First-principles data

Compound	Space group	Functional	Debye temperature from elastic constants [K]
hexagonal LaSH	P$\bar{6}$m2	WC	403.6
rhombohedral Ba$_{2}$CaB$_{2}$O$_{6}$	R$\bar{3}$m	PBEsol	286.5